DFT results

At the r2SCAN+SOC level, Ti2VC2Si (space group P3m1) shows a mean density of states in a window of roughly ±0.4 eV centred on EF of 0.341 states/eV per atom.